At the r²SCAN ΔSCF on r²SCAN+rVV10 geometries level, an O atom (bonded to H and C, and to Hf of the surface; donating an H bond to O) of intact adsorbed acetic acid on bare monoclinic-phase HfO2 (001) substrate (adsorbate coverage of 0.95 per nm²) (remark: its lab check passed, but had no case like this; the surface is metastable, as it has a lower form; at best metastable, as a reacted form is lower; a bond of the surface opens) shows a core-level O 1s binding energy (from the vacuum level of the adsorbate-free surface, calibrated to one measured line) of 538.70 eV, a core-level O 1s binding-energy shift (relative to the substrate's own line) of 2.65 eV, an initial-state part of the O 1s shift (relative to the substrate's own line) of 1.49 eV and a final-state (screening) part of the O 1s shift (relative to the substrate's own line) of 1.16 eV.

According to PBEsol ΔSCF on r²SCAN+rVV10 geometries, an O atom (in C7H9O2Si; bonded to C and Si; accepting an H bond from O) of the adsorbed product of the step O-SiPh(OMe)2* + H2O → O-SiPh(OH)(OMe)* + MeOH (earlier: SiPh(OMe)3 binds at O-H and loses OMe as MeOH) on (101) surface of α-cristobalite SiO2 with a single-silanol density of 4.9 nm⁻² (adsorbate coverage of 0.61 per nm²) (remark: its lab check passed, but had no case like this; the product may have lower forms) has a core-level O 1s binding energy (from the vacuum level of the adsorbate-free surface, calibrated to one measured line) of 538.07 eV and a core-level O 1s binding-energy shift (relative to the substrate's own line) of 0.13 eV.

At the PBEsol ΔSCF on r²SCAN+rVV10 geometries level, an O atom (bonded to C, and to Zr of the surface; accepting an H bond from O) of intact adsorbed HCOOH on hydroxylated (-111) face of monoclinic-phase ZrO2 bearing 4.5 bridging OH groups per square nanometer (adsorbate coverage of 0.75 per nm²) (remark: its lab check passed, but had no case like this; at best metastable, as a reacted form is lower; a bond of the surface opens) shows a core-level O 1s binding energy (from the vacuum level of the adsorbate-free surface, calibrated to one measured line) of 535.86 eV and a core-level O 1s binding-energy shift (relative to the substrate's own line) of 1.03 eV.

At the RPBE ΔSCF on r²SCAN+rVV10 geometries level, an O atom (bonded to 3 Ru of the surface) of reacted N2O (split into N2 (on Ru) and O (on Ru)) on Ru(0001), with a quarter layer of O in hcp hollows (2×2) (coverage 0.99 per nm²) (remark: other products may be lower) shows a core-level O 1s binding energy (from the Fermi level, calibrated to one measured line) of 530.07 eV.

According to HSE06 ΔSCF on r²SCAN+rVV10 geometries, an O atom (in ClMoO2; bonded to Mo; one of 2 alike) of the adsorbed product of the step Si-H* + MoO2Cl2 → Si-MoO2Cl* + HCl on H-terminated Si(110) (one H per top-layer Si atom) (adsorbate coverage of 0.80 per nm²) (remark: its lab check passed, but had no case like this; the product may have lower forms; less sure, as electrons probably drifted into a level that the hole pulls down) has a core-level O 1s binding energy (from the vacuum level of the adsorbate-free surface, calibrated to one measured line) of 535.41 eV.

According to PBEsol ΔSCF on r²SCAN+rVV10 geometries, a surface O atom (bonded to Al, and to Ta of the adsorbate; 0.4 Å above the adsorbate-free surface's top heavy atom) beside the adsorbed product of the step O-H* + Ta(NMe2)5 → O-Ta(NMe2)4* + HNMe2 on hydroxylated α-Al2O3(0001), with 15.3 bridging OH per nm² (coverage 0.73 per nm²) (remark: its lab check passed, but had no case like this; the product may have lower forms) has a core-level O 1s binding energy (from the vacuum level of the adsorbate-free surface, calibrated to one measured line) of 534.33 eV and a core-level O 1s binding-energy shift (relative to the substrate's own line) of -0.01 eV.

At the RPBE ΔSCF on r²SCAN+rVV10 geometries level, an O atom (bonded to Mo, and to Ir of the surface) of intact adsorbed MoO2Cl2 on Ir(111), with a quarter layer of O in fcc hollows (2×2) (coverage 0.98 per nm²) (remark: its lab check passed, but had no case like this; a bond of the surface opens) shows a core-level O 1s binding energy (from the Fermi level, calibrated to one measured line) of 529.84 eV.

According to PBEsol ΔSCF on r²SCAN+rVV10 geometries, a surface O atom (bonded to 3 Zn, and to Si of the adsorbate; 1.6 Å below the adsorbate-free surface's top heavy atom) beside intact adsorbed SiHCl3 on bare, unpassivated amorphous InGaZnO4 (adsorbate coverage of 0.86 per nm²) (remark: its lab check passed, but had no case like this; one small patch, and a learned potential made the glass; partly dissociated, with a bond stretched by over 18%; at best metastable, as a reacted form is lower) has a core-level O 1s binding energy (from the vacuum level of the adsorbate-free surface, calibrated to one measured line) of 537.63 eV and a core-level O 1s binding-energy shift (relative to the substrate's own line) of 1.55 eV.